Computed values

## ordered Mg₀.₂₅Hg₀.₇₅Te (space group Cm, no. 8)
DFT (PBEsol) results
ΔHf: -0.28 eV/atom

## MnSn (space group P4/mmm, no. 123)
PET-OMat-S (machine-learned potential) results
ΔHf: 0.22 eV/atom

## Ag6AlBi (space group Pmm2)
MACE-MPA-0 (machine-learned potential) results
ΔHf: 0.02 eV/atom

## CsCl-type LiAg (space group Pm3̄m, no. 221)
DFT (PBEsol) results
ΔHf: -0.19 eV/atom

## GaB₃N₂Sb₂ (space group Pmm2, no. 25)
DFT (r2SCAN) results
remark: doubtful: it includes the strain energy of another functional's geometry
ΔHf: 0.49 eV/atom

## GaAl₂BN₄ (space group Aem2, no. 39)
MS2 results
remark: doubtful: it includes the strain energy of another functional's geometry
ΔHf: -0.98 eV/atom

## ZrWS₃Se (space group P3m1, no. 156)
rev-vdW-DF2 results
ΔHf: -1.08 eV/atom

## RuNi₂Ga (space group Fm3̄m, no. 225)
DFT (PBEsol) results
remark: doubtful: it includes the strain energy of another functional's geometry
ΔHf: 0.01 eV/atom

## Sn₄ZnTe₅ (space group I4/mmm, no. 139)
BLYP results
ΔHf: -0.26 eV/atom

## InLiO (space group P4/mmm, no. 123)
WC results
ΔHf: -1.19 eV/atom

## KBa₄Bi₃O (space group I4/mcm, no. 140)
DFT (PBE) results
ΔHf: -1.27 eV/atom

## NbFeP (space group F-43m)
DFT (PBEsol) results
ΔHf: -0.80 eV/atom

## HfGe2SiO8 (space group Cmm2)
optB86b-vdW results
remark: doubtful: it includes the strain energy of another functional's geometry
ΔHf: -2.48 eV/atom

## ordered Mg₀.₇₅Zn₀.₂₅O (space group R3̄m, no. 166)
DFT (PBEsol) results
ΔHf: -2.43 eV/atom

## BaSrTa₂O₆ (space group Fm3̄m, no. 225)
PW91 results
remark: doubtful: it includes the strain energy of another functional's geometry
ΔHf: -2.90 eV/atom

## Cu₂CoSnTe₄ (space group C2, no. 5)
DFT (PBEsol) results
ΔHf: 0.15 eV/atom